According to HISS, the (110) surface of YZr2Ga [Cmcm] (8.3 Å film) has a work function φ of 3.08 eV.
At the DFT (r2SCAN) level, BaSi(0 1 0) [Pnma] (4.1-Å-thick slab) shows a work function φ of 1.95 eV.